Computed values

We ran HSE06 on As substituting for S (next to 6 Mg) in Mg6CdZnS8 (P4/mmm) (1 in 16) and found that its computed E_LUMO − E_HOMO is 0.000 eV.

When Nb4TaIr11 (Amm2, #38) (closely spaced dopants) is calculated with r2SCAN, the minimum distance between the two tantalum atoms is 2.890 Å.

We ran r2SCAN on Y5ScAsS5 (P1, #1) and found that its isotropic aggregate VS is 3.320 km s⁻¹ and its Debye temperature from elastic constants is 397.7 K.

We ran PBEsol on Y8FeSb3Se4 (R-3m) and found that its heat of formation is -1.3 eV atom⁻¹.

When La4Cu3S4O4 (Fmm2) is calculated with r2SCAN, the DOS within ~0.4 eV of EF is 0.431 states/eV per atom.

We ran r2SCAN on a neutral Zn-on-Mo antisite defect in Mo2Zn9Al3 (P-3m1, #164) (vs. pure elements, 42 atoms/cell) and found that its formation energy is 2.4 eV.

When the (10-11) surface of Pd2Ni2Zn3 (R-3m) (10.5 Å film) is calculated with PBEsol, the E_surf is 1.7 J/m2.

We ran LDA on a neutral Mg-on-Cu antisite defect in Ba4Mg2RhCu (P-6m2, #187) (calculated in a cell of 32 atoms) and found that its DOS within ~0.4 eV of EF is 1.005 states/eV per atom.

We ran r²SCAN+SOC on a neutral vacant Ba site in Ba2MgAl7 (P-4m2, #115) (vs. pure elements, 30 atoms/cell) (remark: doubtful: it includes the strain energy of another functional's geometry) and found that its formation energy is 3.4 eV.

When a Ni substitutional on Pt (site 1 of 2) in TiAl3-type VPt3 (1/24 substitution) is calculated with BEEF-vdW (remark: doubtful: it includes the strain energy of another functional's geometry), the energy of substitution is 0.0 eV.

When ScPdCu4 (F-43m, #216) is calculated with PBEsol, the DOS within ~0.4 eV of EF is 0.536 states/eV per atom.

We ran r²SCAN+SOC on a neutral vacant In site (4-fold site) in MgIn5Se8 (I-4m2, #119) (vs. pure elements, 28 atoms/cell) (remark: doubtful: it includes the strain energy of another functional's geometry) and found that its formation energy is 1.1 eV.

We ran PBEsol+SOC on Co2Pt (Pnma) and found that its computed electronic band gap is 0.0 eV.

We ran PBEsol on Sc2ZrGa2 (P4/mbm) and found that its heat of formation is -0.5 eV atom⁻¹.

When Ni3Au2CuSn6 (P-31m, #162) is calculated with SevenNet-l3i5 (machine-learned potential), the heat of formation is -0.2 eV atom⁻¹.

We ran PET-OMat-S (machine-learned potential) on Co4Pd3 (Immm, #71) and found that its heat of formation is 0.0 eV atom⁻¹.

When S substituting for Te in La2PTe (R-3m) (1 in 7) is calculated with PBEsol, the DOS within ~0.4 eV of EF is 0.414 states/eV per atom.

We ran HISS on ordered Ba0.25Sr0.5Ca0.25MgCoGa2 (I4/mmm, #139) and found that its computed electronic band gap is 0.0 eV.

We ran rVV10 on Sb substituting for Te (site 1 of 3) in Ga4Al4Te3Se5 (P3m1) (1 in 9) (remark: doubtful) and found that its cell spin magnetic moment is 0.345 Bohr magnetons and its largest on-site spin moment is 0.045 Bohr magnetons.

When ordered Ba0.5Sr0.5SnZnSb2 (Cm, #8) is calculated with OFR2, the DOS within ~0.4 eV of EF is 0.140 states/eV per atom.

We ran MACE-MPA-0+D3(BJ) (machine-learned potential) on a neutral Ca-on-Sr antisite defect in SrCaSi (F-43m, #216) (vs. pure elements, 24 atoms/cell) and found that its formation energy is -0.1 eV.

When Sc2PdSi2 (P4/mbm, #127) is calculated with r²SCAN+D3(BJ), the volume per atom is 17 A^3/atom.

When a B substitutional on C in Zr2AuC (P6_3/mmc, #194) (1/8 substitution) is calculated with HSE06, the DOS within ~0.4 eV of EF is 0.588 states/eV per atom.

We ran PET-OMat-S (machine-learned potential) on TaVIrCo2 (Cmmm, #65) and found that its isotropic aggregate VS is 2.586 km s⁻¹ and its Debye temperature from elastic constants is 364.5 K.